Calculated properties

ordered ZnS0.6Se0.4 (R3m, No. 160)
functional: DFT-r2SCAN
hole eff. mass (directional harmonic avg.): 0.419 m₀

ordered Mg0.5Zn0.5Na2SiSe4 (Amm2, No. 38), pressurized to 3 GPa
functional: DFT-PBEsol
remark: doubtful
hole eff. mass (directional harmonic avg.): 0.916 m₀

As4SO7 (P-1, No. 2), pressurized to 3 GPa
functional: r2SCAN+D3(BJ)
remark: doubtful
hole eff. mass (directional harmonic avg.): 1.145 m₀

Ba3ZnS4 (R-3c, No. 167)
functional: AM05
hole eff. mass (directional harmonic avg.): 0.638 m₀